| Formula | Case | Functional | Remark | Mo 3d5/2 core-level binding energy (CLBE, Fermi-level reference, aligned to one measured peak) [eV] | Molybdenum 3d5/2 core-electron binding energy shift (ΔCEBE) from the same level in the substrate [eV] |
|---|---|---|---|---|---|
| bare Mo(110) | surface Mo atom (bonded to 10 Mo, and to Al of the adsorbate; level with the adsorbate-free surface's top heavy atom; one of 3 alike) beside reacted AlHMe2 (split into CH3Al (on Mo), H (on Mo) and CH3 (on Mo)), coverage 0.89 per nm² | PBEsol ΔSCF on r2SCAN+rVV10 geometries | its lab check passed, but had no case like this; other products may be lower | 227.54 | -0.36 |